Q: What does r2SCAN on HSE06 geometries give for Cu on Sn's site in rutile SnO2 in P42/mnm (charge 0, spin 3/2, about C2v symmetry, nucleus: Cu with 6 O at 1.92 to 2.08 Å, part of the defect and with the most spin) (remark: not checked against measurements; the ground state is unsure)?
A: The e²Qq/h for ⁶³Cu is -2.92 MHz.

Q: What does HSE06 give for Al on Zn's site next to Cu on Zn's site in wurtzite ZnO in P63mc (charge +1, spin 1/2, about Cs symmetry, nucleus: Cu with 4 O at 1.92 to 2.18 Å, part of the defect and with the most spin) (remark: not checked against measurements)?
A: The e²Qq/h for ⁶³Cu is 126 MHz and the quadrupole asymmetry parameter is 0.22.